Computed values

Crystal & Symmetry & System & Method & Remark & Result \\
\hline
reaction of SiF$_3$(SiF$_3$) with H$_2$O in water to give SiHF$_3$ and SiF$_3$(OH) & - & 1 molar in pure water, molecules treated as undissociated, explicit solvent omitted & PBE0-D3(BJ)/SMD//B3LYP-D4 & checked against only a few measurements & reaction free energy at 25 °C -138.2 kJ/mol \\
amorphous In-Zn oxide (In:Zn = 2:1) & - & O atom (bonded to 4 In; 3.23 Å from the defect) at interstitial H (charge -1; as a hydroxyl; nearest metals Zn at 2.4 Å, In at 2.6 Å, In at 2.7 Å, Zn at 2.8 Å and In at 2.9 Å) & r2SCAN meta-GGA & not checked against measurements; a learned potential made the glass; it may ionize in a larger cell; metals trap two of the electrons, and in HSE06 such forms are almost never as stable as charge +1; includes a lasting rearrangement of the glass; without the cell's charged background, about 0.2 eV higher per unit of positive charge; with the core hole its sign may differ & O 1s binding energy shift in the initial-state approximation, relative to the O mean in the pristine film 0.34 eV; initial-state contribution to the O 1s binding energy shift, referenced to the same atom with no defect present 0.23 eV \\
HCl-treated α-cristobalite SiO$_2$(101), 4.9 single silanols and 2.5 added HCl per nm² & - & one impact of a neutral 25 eV Ar atom, incident along the normal, aimed at a point 0.1 Å from the highest Si atom, on a line that passes 1.16 Å from H 0.5 Å above the top and 0.81 Å from O 0.1 Å below the top, slab at 0 K & r2SCAN molecular dynamics & one trajectory, not a mean & max. Ar depth relative to the highest host atom (positive below, negative above) 0.30 Å; smallest projectile–Cl internuclear distance during the collision 2.60 Å; smallest projectile–H internuclear distance during the collision 1.81 Å; smallest projectile–O internuclear distance during the collision 1.73 Å; smallest projectile–Si internuclear distance during the collision 2.01 Å \\
interstitial oxygen near the interface between amorphous SiO$_2$ and amorphous InGaZnO$_4$ in model 2 & - & 6.3 Å into the amorphous InGaZnO4 from interface 2, bonded to 1 Ga + 1 In + 1 Zn at charge +2, bonded to 1 Ga + 1 In + 1 Zn at charge -2 & TASK & one site in one model; the defect moves or rebonds away from this site; not converged with the cell's size; its depth differs with its charge; the same calculation in HSE06 missed its lab check & effective correlation energy U (negative for negative-U behavior), charge state -1 -0.22 eV \\
cubic Y$_2$O$_3$ & #206 & vanadium-on-yttrium substitution, on Y bonded to 6 O at 2.28 Å on average, magnetization 2 μB per cell at charge 0 and 3 μB per cell at charge -1 & HISS & the host also self-traps holes; such values missed their lab check & PL FWHM (0 K, hole capture, initial charge -1) 0.66 eV \\
threefold-coordinated Si atom bonded to two Si and one O, close to the HfO$_2$/Si(001) interface & - & 0.4 Å into the Si from interface 1, the upper (001) face of Si against HfO2, total charge 0, reaction: Si• + HCl → Si-Cl + H & RPBE & one path at one site in one model; the released atom ends up bonded, not free; a doubtful saddle; no saddle lies above both ends; more than one step, with one saddle converged; r2SCAN's zero-point terms may not suit the hybrids; not checked against measurements & energy of the transition state with respect to the neutral dangling bond plus free HCl 1.64 eV \\
amorphous In-Ga-Zn oxide (In:Ga:Zn = 3:2:1) & - & O atom (bonded to 2 In and 1 Ga; to 3 In and 1 Ga without the defect; 3.14 Å from the defect) at an O vacancy holding one H (charge -1; as H on metal; the missing O was bonded to 4 In; nearest metals In at 1.9 Å, In at 2.1 Å, In at 2.4 Å, In at 2.9 Å and Ga at 3.5 Å) & r2SCAN meta-GGA & such values missed their lab check; a learned potential made the glass; it may ionize in a larger cell; metals trap two of the electrons, and in HSE06 such forms are almost never as stable as charge +1 & oxygen-17 quadrupolar coupling C_Q 4.64 MHz; EFG tensor asymmetry 0.52 \\
cubic In$_2$O$_3$ & - & Zr$_{In}$–Mg$_{In}$, charge +1, spin 1/2, on the In site with 6 O at a mean 2.18 Å and the In site with 6 O at a mean 2.19 Å, about C1 symmetry, nucleus: In with 6 O at 2.13 to 2.19 Å, 2.19 Å from the atom with the most spin & PBEsol on HSE06 geometries & - & quadrupolar coupling constant C$_Q$ of ¹¹⁵In -84.2 MHz; site spin magnetisation (Voronoi-cell integration) -0.006 electrons \\
gas-phase oxidative-addition pathway from RuCl2(CO)2 + HI to RuHCl2I(CO)2 & - & - & PBE0-D3(BJ) on a saddle from the learned potential OrbMol-v2 & not checked against measurements; DFT didn't confirm this saddle & TS electronic energy relative to the isolated reactants (singlet surface, step 2 of 2) 37.6 kJ/mol \\
MgZnSe2 & P-4m2 & Sb on Se's site, an ordered alloy & r2SCAN+rVV10 with HSE06 band edges & this method missed its lab check on levels & zero-phonon line (ZPL) for hole capture at q = -1 1.61 eV; reorganization energy for hole capture by the q = -1 defect 0.42 eV; average phonon energy for hole capture in charge state -1 28 meV; lower bound to the Huang-Rhys S factor for hole capture at a centre in charge state -1 14.8; classical energy barrier for hole capture by multiphonon emission at charge -1 0.83 eV; PL FWHM (300 K, hole capture, initial charge -1) 0.36 eV \\
amorphous SiO$_2$ film with TiN(001) top and bottom electrodes and 1.7 × 10¹⁴ cm⁻² of extra oxygen & - & N atom (bonded to 4 Ti at 1.95 to 2.08 Å; 2.2 Å from the defect's centre; in the electrode's outer plane) at a Ti vacancy (in the electrode's outer plane) in a stack & PBEsol ΔSCF on r2SCAN geometries & atoms' shifts narrowly missed their lab check; one small model of the interface & N 1s chemical shift relative to the same atom in the absence of the defect -0.67 eV; initial-state component of the N 1s CLS vs. the same atom in the defect-free cell -0.62 eV; ΔE$_B$^final(N 1s), screening term only, vs. the same atom without the defect -0.05 eV \\
amorphous InGaZnO4 with 6.9 OH per nm² & - & band of the O-H stretch of hydrogen-bonded OH bonded to two Zn (one mode per cell) at the reacting site after the step O-H* + O-ZnEt* → (O)2Zn* + C2H6 (earlier: ZnEt2 binds at O-H and loses Et as C2H6), 1.2 nm² cell & DFT (PBEsol) & not checked against measurements; one small patch, and a learned potential made the glass; the product may have lower forms & per-cell infrared absorption intensity for light polarized normal to the surface 24 km/mol \\
Br-adsorbed Mo(211) (θ = 12.4 Br/nm², initially adsorbate-free surface) & - & removal of one surface atom as MoBr4(g), 0.97 nm² supercell & RPBE//r2SCAN+rVV10 & not checked against measurements; a rebuilt layer, which a real surface needn't reach; an upper bound; r2SCAN+rVV10's magnetism here may be an artefact & lowest-energy removal cost among the sites examined, any ligands taken off the surface -2.15 eV \\
Ru & #194 & (0001) cleavage through a layer of substitutional Co on Ru sites, Co areal density 5.26 nm⁻², i.e. 1 per 3 in-plane primitive cells, uncharged cell, interlayer spacing 2.13 Å at the cut & r2SCAN meta-GGA & not checked against measurements & change in work of separation per Co solute atom vs. the undoped crystal, without surface relaxation -0.47 eV; peak tensile stress in unrelaxed cleavage 37.1 GPa; peak traction change Δσ$_{max}$/σ$_{max}$,0 relative to the pure crystal -6.3 % \\
B1 MgO with 8 substitutional Cd on the Mg sublattice per 16-formula-unit supercell & - & single SQS, zero stress, space group P1, pseudocubic axes with a ≤ b ≤ c & DFT-LDA & not checked against measurements & cell parameter a 4.435 Å; unit-cell dimension b 4.436 Å; unit-cell edge length c 4.437 Å; V per formula unit 21.82 Å3; maximum deviation of the cell angles from 90° 0.4 deg \\
Ir & #225 & Mn solute atom at the (111) surface, unreconstructed stepped (332) slab, type-B close-packed step edge with a triangular microfacet, terraces 12.5 Å across, 8.1 Å of step per Mn atom & DFT (PBEsol) & the same calculation in r2SCAN+rVV10 missed its lab check & step binding energy (most stable step site vs. most stable terrace site, positive if the step is favored) 0.40 eV; shift in step-edge energy per unit length for terrace-to-step transfer of manganese -49 meV/Å; log10 enrichment factor of the preferred step site over the preferred terrace site from dilute-limit Boltzmann statistics at 25 °C 6.7; log10 enrichment factor of the preferred step site over the preferred terrace site from dilute-limit Boltzmann statistics at 200 °C 4.2; log10 enrichment factor of the preferred step site over the preferred terrace site from dilute-limit Boltzmann statistics at 400 °C 3.0 \\
HF$_2$⁻-induced Si–H bond rupture in SiH(SiH$_3$)F-H (a molecular model of silicon) in aqueous media & - & microsolvated by 3 extra waters, 1 mol/L etchant, associative route & DLPNO-CCSD(T)/CBS//B3LYP-D4 plus ωB97M-V/SMD solvation & this method missed its lab check & Gibbs free energy of activation ΔG‡ at 25 °C for the greatest climb from the reactants or any previously reached minimum 60.9 kJ/mol; lg(k/s⁻¹) per bond from Eyring theory at 25 °C and c(etchant) = 1 mol/L 2.1 \\
Si & - & Zn$_{Si}$–S$_{Si}$, charge +1, spin 1/2, about Cs symmetry, nucleus: S with 3 Si at 2.34 to 2.35 Å and 1 Zn at 2.59 Å, part of the defect, 4.03 Å from the atom with the most spin & r2SCAN on HSE06 geometries & probably depends on the cell's size & ³³S NQCC 16.9 MHz; site spin magnetisation (Voronoi-cell integration) 0.006 electrons \\
Al$_2$SiO$_5$ glass & - & reaction Si-O + HCl → Si-Cl + H-O of one molecule with one Si-O bond, one bond selected for low product energy, r = 1.61 Å, CN(attacked Si) = 4 O, CN(leaving O) = 1 Si + 1 Al, angle at the leaving atom 113° & PBE0-D3(BJ) on r2SCAN+rVV10 geometries & the same calculation in r2SCAN+rVV10 missed its lab check on reaction energies; a learned potential made the glass; other bonds change too; the search is unsure in glasses with a metal; the molecule splits at another bond first & Δ$_r$E relative to the infinitely separated molecule and glass, negative if exoergic -0.04 eV \\
monoclinic HfO$_2$ & - & S$_{O}$–F$_{O}$, ground-state configuration in each charge state & HSE06 hybrid DFT & the pair may not be bound; not checked against measurements & lowest principal value of the elastic dipole tensor for q = +3, E$_F$ = E$_{VBM}$ (positive = expansive) 6.1 eV; middle principal elastic dipole moment at charge +3, Fermi level at VBM (sign convention: positive expands the crystal) 14.8 eV; most positive principal value of the elastic dipole tensor for charge state +3, Fermi level pinned at the VBM (positive for an expansive defect) 21.3 eV \\
the reaction AlH2Br* → AlHBr* + H* on Al-terminated D023-ZrAl3(110) & - & - & optB88-vdW//rev-vdW-DF2 & this method puts whole depositions too far uphill & energy of reaction with all species adsorbed separately 0.22 eV \\
AlN & - & Ge$_{Al}$–Ca$_{Al}$, ground-state configuration in each charge state & HSE06 hybrid DFT & not checked against measurements & relaxation volume of the defect with charge 0 12.7 Å3; strain derivative of the formation energy in charge state 0 under tensile biaxial strain in the (001) plane -288 meV/%; dE_f/dε for uniaxial stress ∥ [100] (ε > 0 in tension, q = 0, min. over orientations) -112 meV/%; strain derivative of the defect formation energy for uniaxial stress along [100] (tensile strain positive), charge state 0, maximum over defect orientations -97 meV/% \\
SiBCN (amorphous, 8 at% H, model formula Si$_{28}$B$_{24}$N$_{54}$C$_8$H$_{10}$) & - & reaction B-N + CH3OH → B-OCH3 + H-N of one molecule with one B-N bond, scission of a representative 1.43 Å B–N bond, attacked B attached to 2 N and 1 C, leaving-group N to 2 B and 1 Si at 107° and 120° relative to the scissile bond & r2SCAN on r2SCAN+rVV10 geometries & not checked against measurements; the glass is a bond-switching model; this glass's gap and easiest reactions may be those of defects & reactant complex energy with respect to the isolated molecule and the empty glass -0.54 eV \\
NiSi & #62 & MnP structure with b < a < c, strained uniaxially along the (001) normal, no lateral cell relaxation & r2SCAN meta-GGA & the structure may change to another form before the highest stress; past the first instability in r2SCAN & normal stress σ along the in-plane [100] direction at the highest point of the stress-strain curve (σ > 0 in tension) 22.9 GPa; in-plane normal stress perpendicular to [100] at maximum stress (tension positive) 18.7 GPa; shortest Ni–Ni bond length at peak stress among bonds present in the unstrained crystal 2.56 Å; maximum Ni-Ni distance at maximum stress among pairs that are neighbors at zero strain 3.93 Å; shortest Si–Si bond length at peak stress among bonds present in the unstrained crystal 3.45 Å; maximum Si-Si distance at maximum stress among pairs that are neighbors at zero strain 3.45 Å \\
amorphous In-Zn mixed oxide with a molar In-to-Zn ratio of 1:3 & - & In atom (bonded to 5 O at 2.09 to 2.28 Å), pristine structure from quench run 6 & r2SCAN meta-GGA & such values missed their lab check, which had only other elements; a learned potential made the glass & ¹¹⁵In NMR quadrupolar coupling parameter C_Q -154 MHz; EFG tensor asymmetry 0.17 \\
Ni(CH$_2$CHCH$_2$)$_2$* → Ni(CH$_2$CHCH$_2$)(CH$_2$CCH$_2$)* + H* on the Ni-terminated (100) surface of δ-Ni$_2$Si (b < a < c setting) with 2.9 CH$_2$CHCH$_2$/nm² preadsorbed & - & supercell area of 1.05 nm² & RPBE//rev-vdW-DF2 & the layer rearranges into a higher form than its reference, and a lower one may exist & E$_a$,app (from the gas-phase reactant) 2.63 eV \\
NH$_3$-facilitated reaction of water with GeH$_3$-H that breaks the Ge–H bond in aqueous solution & - & 3 additional explicit water molecules, 1 M etchant, direct pathway without adduct formation & ωB97M-V/SMD//B3LYP-D4 & this method missed its lab check & reactant-complex free energy at 25 °C, referenced to the free reactants 28.0 kJ/mol; activation free energy ΔG‡ for Ge–H scission with Ge–O bond formation and H transfer at 25 °C (referenced to infinitely separated reactants) 151.0 kJ/mol; product-complex free energy at 25 °C, referenced to the free reactants 23.4 kJ/mol \\
SiC & #216 & substitutional S on the C site at the Si-core 90° Shockley partial, Burgers vector 1/6⟨112⟩, line along ⟨110⟩, glide plane (111), core structure: glide set, with the double-period reconstruction, one defect per 12.3 Å of line & HSE06 on r2SCAN geometries & the same calculation in r2SCAN missed its lab check in Si & dislocation binding energy of the defect with charge +2, positive if attractive 1.21 eV \\
GaAs (F-43m) with Hg on 6.25% of the Ga sites (1.4×10²¹ cm⁻³) & - & periodic array of neutral dopants, at the undoped r2SCAN lattice, no spin-orbit coupling & r2SCAN meta-GGA & not checked against measurements & dopant scattering strength for holes 0.29 eV from the band edge at scattering vector 0.78 Å⁻¹, as rms matrix element times cell volume 120 eV Å³ \\
amorphous In-Zn mixed oxide with a molar In-to-Zn ratio of 1:5 & - & O atom (neighbours Zn at 1.97 Å (which has 4 O), Zn at 2.04 Å (4 O), Zn at 2.11 Å (4 O), In at 2.11 Å (5 O)), defect-free quenched configuration #2, spectral broadening 1 eV, measured ZnO peak used as the energy calibration standard & r2SCAN with a full core hole & such values missed their lab check; a learned potential made the glass & leading-edge position of the O K-edge XAS at σ$_{abs}$ = 0.25 Mb 531.96 eV; center of mass of the O K-edge XAS spectrum between 528 and 548 eV 538.44 eV; location of the 1st of 3 maxima in the O K-edge absorption cross-section 534.1 eV; hν at the 2nd of 3 O K-edge absorption maxima 537.0 eV; oxygen K-edge NEXAFS peak position (3rd peak out of 3) 547.1 eV \\
clean (0001) face of Al$_2$O$_3$ in the alpha phase & - & surface O atom (bonded to 3 Al, and to Si of the adsorbate; level with the adsorbate-free surface's top heavy atom) beside intact adsorbed SiH2, at a coverage of 0.73/nm² & PBEsol ΔSCF on r2SCAN+rVV10 geometries & its lab check passed, but had no case like this; at best metastable, as a reacted form is lower & binding energy E$_b$ of the oxygen 1s level with respect to the vacuum level of the surface without adsorbates (calibrated to one measured line) 536.52 eV; binding energy offset of the oxygen 1s photoemission peak from the substrate's own peak 1.05 eV \\
HfAl$_2$O$_5$ glass & - & reaction Hf-O + NH3 → Hf-NH2 + H-O of one molecule with one Hf-O bond, at one representative 2.12 Å Hf–O bond, attacked Hf coordinated by 6 O, leaving O by 2 Al and 1 Hf at 117° and 132° to that bond & r2SCAN+rVV10 & a learned potential made the glass & calculated supercell bandgap at the Γ point prior to insertion of the molecule 4.72 eV; calculated Γ-point band gap of the supercell in the pre-reaction complex 4.82 eV \\